Q: What does r2SCAN+rVV10 give for Pca2₁ HfO2 with 6.25% Sr on cation sites, compensated by vacancies on 3.12% of O sites ((001) film at -2% biaxial strain, one quasi-random Hf30Sr2O62 cell) (remark: not checked against measurements)?
A: The mean static permittivity (at fixed strain) is 19.9, the static permittivity normal to the film (at fixed strain) is 22.0, the mean optical permittivity is 4.65, the static permittivity along the long axis a (at fixed strain) is 18.0, the static permittivity along b (at fixed strain) is 19.7 and the static permittivity along the polar axis c (at fixed strain) is 22.0.

Task: estimate the r2SCAN+rVV10 result for Ge-substituted ZrO2 (monoclinic, P21/c) with a Ge cation fraction of 6.25% (clamped to the polar phase's (001) plane at 0% biaxial strain, in its own lowest orientation, one quasi-random Zr30Ge2O64 cell) (remark: not checked against measurements).
Answer: mean static permittivity (at fixed strain) 20.3, static permittivity normal to the film (at fixed strain, with its long axis along the film's normal and its twofold axis in the film's plane) 16.9, mean optical permittivity 4.89, lowest principal static permittivity (at fixed strain) 16.8, middle principal static permittivity (at fixed strain) 21.9 and highest principal static permittivity (at fixed strain) 22.2

Q: What does PBEsol give for orthorhombic (oIII, Pca2_1) Hf0.5Zr0.5O2 with 3.12% of its oxygen sites left vacant without charge compensation (stress-free, one quasi-random Hf16Zr16O62 cell) (remark: not checked against measurements)?
A: The mean static permittivity (at fixed strain) is 24.2, the mean optical permittivity is 5.81, the static permittivity along the long axis a (at fixed strain) is 21.6, the static permittivity along b (at fixed strain) is 26.4 and the static permittivity along the polar axis c (at fixed strain) is 24.4.

Task: estimate the r2SCAN+rVV10 with PBEsol's Born charges and ε∞ result for Sr-site-substituted SrTiO3 in the perovskite structure (1 Ca per 8 f.u.) (stress-free, space group P1, pseudocubic axes a ≤ b ≤ c, single domain at 0 K and fixed strain) (remark: this method missed its lab check; a very soft mode makes the permittivity uncertain along one axis; functionals disagree on whether it's polar; the cell is polar, so this may be a frozen ferroelectric's response; omits the quantum motion that keeps real SrTiO3 non-polar).
Answer: mean static permittivity 560, static permittivity along a 408, static permittivity along b 381 and static permittivity along c 900